When a Ga_In[0] center (site 1 of 4) in Ga2In4Se5S (P3m1) (simulation box of 36 atoms) is calculated with DD-r2SCANH, the calculated max. energy gap near EF is 1.527 eV and the calculated gap between the highest occupied and lowest unoccupied levels is 1.527 eV.

We ran HSEsol on Ga3InSe4Te4 (P1) and found that its calculated energy gap is 1.34 eV.